Computed values

According to r2SCAN meta-GGA, La4RuAl (C2/c) has a DOS(E_F) of 1.11 per eV per atom.